First-principles data

| Formula | Symmetry | Case | Functional | Remark | Result |
|---|---|---|---|---|---|
| cleavage of the Ge–O bond by HF in water for the Ge(OH)3-OSiH3 cluster model of oxidized SiGe | - | extra explicit waters: 4, etchant: 1 M, mechanism: associative | ωB97M-V/C-PCM//B3LYP-D4 | this method missed its lab check | Gibbs energy barrier at 25 °C (largest rise from the reactants or any minimum reached first) 38.0 kJ/mol; log10 of the Eyring rate per bond in s⁻¹ (25 °C, 1 mol/L of etchant) 6.1 |
| cubic yttrium oxide | - | hafnium-vacancy pair (Hf_{Y}–V_{O}), charge +1, on the Y site with 6 O at 2.25 to 2.33 Å, atom: Y with 5 O at 2.22 to 2.32 Å, 2.3 Å from the defect | HSE06 ΔSCF on r2SCAN geometries | such values missed their lab check, which had only other elements | core-level Y 3d binding-energy shift (relative to the same site in the perfect crystal) -0.03 eV; core-level Y 3d binding-energy shift (relative to the mean over Y's sites in the perfect crystal) -0.06 eV |
| amorphous Ga-Zn oxide (Ga:Zn = 5:1) | - | O atom (neighbours Ga at 1.77 Å (which has 4 O), Ga at 1.78 Å (4 O); 2.84 Å from the defect) at an O vacancy (charge +2; the missing O was bonded to 3 Ga; nearest metals Ga at 2.2 Å, Ga at 2.4 Å, Ga at 2.5 Å, Ga at 2.5 Å and Ga at 2.8 Å), 1 eV broadening, energy scale calibrated to ZnO's measured peak | LAK with a full core hole on r2SCAN geometries | not checked against measurements; a learned potential made the glass; includes a lasting rearrangement of the glass | peak cross-section of the O K-edge absorption (1st of 5 peaks) 0.93 Mb; peak cross-section of the O K-edge absorption (2nd of 5 peaks) 1.00 Mb; peak cross-section of the O K-edge absorption (3rd of 5 peaks) 0.45 Mb; peak cross-section of the O K-edge absorption (4th of 5 peaks) 0.44 Mb; peak cross-section of the O K-edge absorption (5th of 5 peaks) 0.37 Mb |
| 4-atom iridium nucleus on the clean monoclinic WO3(001) surface | - | most stable configuration found, no reaction with the surface | DFT-PBEsol | the same calculation in r2SCAN+rVV10 missed its lab check; an atom lies within the surface | binding energy per atom against isolated adatoms (positive if bound) 1.07 eV; energy to detach one atom as an isolated adatom 2.37 eV |
| Al3 Ni2 | P-3m1 | iron diffusion via vacancies, Ni sublattice, paired with V_Ni, rich limits at the elemental references or the onset of spontaneous vacancy formation, other compounds not considered | RPBE on r2SCAN geometries | the same calculation in r2SCAN missed its lab check; the whole cell distorts, so it may depend on the cell's size; diffusion in real samples may be far faster | activation energy of diffusion with equilibrium vacancies (Ni-rich) 4.25 eV; activation energy of diffusion with equilibrium vacancies (Al-rich) 2.77 eV |
| diffusion of the pair of substitutional S and a vacancy on Si sites along the coincidence interface of tetragonal MoSi2(110) with two sheets of graphene | - | lattice-matched at 4:13 surface cells with a 13.9° twist, mismatch strain of 2.1% and 1.8% taken up by graphene | RPBE+D4 | the same calculation in r2SCAN missed its lab check; an idealized interface; may be too low, as the bulk's cell is small | migration barrier in the easiest direction minus the bulk's, plus the segregation energy -2.86 eV |
| Ru (ruthenium) | Fm-3m | under uniaxial compression along [100], all other stress components relaxed | DFT-r2SCAN | run without spin, though a magnetic state lies lower at the highest stress; past the first instability in r2SCAN | transverse strain (along [010], at 16% compressive strain) 7.8 % |
| B in-diffusion at the ferromagnetic Ni(100) surface | - | from the most stable adsorbed state of B to its most stable absorbed state at depth ≤ 2.15 Å, at 1.8 atoms/nm² | RPBE + harmonic transition-state theory on rescaled rev-vdW-DF2 geometries and vibrations | not checked against measurements | log10 of the rate constant in s⁻¹ (200 °C) 4.1; log10 of the rate constant in s⁻¹ (300 °C) 5.7; log10 of the rate constant in s⁻¹ (400 °C) 6.8 |
| HfSiO4 | I41/amd | La on Hf's site next to a vacancy of O, in its lowest form at each charge | DFT-HSE06 | not checked against measurements | change in formation energy at a hydrostatic volume change of -1.5% (charge +1, Fermi level at the valence band top) 296 meV; change in formation energy at a hydrostatic volume change of +1.5% (charge +1, Fermi level at the valence band top) -310 meV; change in formation energy at -2% biaxial strain in the (001) plane (charge +1, Fermi level at the valence band top) 350 meV; change in formation energy at +2% biaxial strain in the (001) plane (charge +1, Fermi level at the valence band top) -408 meV; change in formation energy at -1% strain under uniaxial stress along [100] in the most favourable orientation (charge +1, Fermi level at the valence band top) 82 meV; change in formation energy at +1% strain under uniaxial stress along [100] in the most favourable orientation (charge +1, Fermi level at the valence band top) -120 meV |
| Ga/P co-substituted Pca2₁ Hf0.5Zr0.5O2 (Ga on 6.25% of cation sites, P on 6.25% of cation sites) | - | cell and ions relaxed to zero stress, single Hf14Zr14Ga2P2O64 SQS cell | DFT-PBEsol | not checked against measurements | mean optical permittivity 5.12 |
| zinc-blende indium phosphide | - | magnesium-oxygen pair (Mg_{In}–O_{P}), charge state 0, C_3v symmetry | RPBE at r2SCAN's lattice | - | bond length Mg-O (at the defect, 64-site cell, one k-point) 2.102 Å |
| F/Rh(100) with 3.5 F atoms nm⁻² adsorbed on the originally clean surface | - | removal of one surface atom as Rh(g), 1.15 nm² surface cell | r2SCAN+rVV10 | not checked against measurements; an upper bound; its electronic state is in doubt | removal energy (at the easiest site found, with any ligands taken from the surface) 6.62 eV |